- Sr₄HfO₆ in No. 167, neutral hydrogen in an interstitial position, calculated in a cell of 44 atoms: DFT (r2SCAN) maximum atomic displacement in the host lattice 0.295 angstrom
- Mg5P8 in C2/m, neutral Mg-on-P antisite (site 1 of 3), 26-atom cell: DFT (r2SCAN) maximum atomic displacement in the host lattice 0.379 angstrom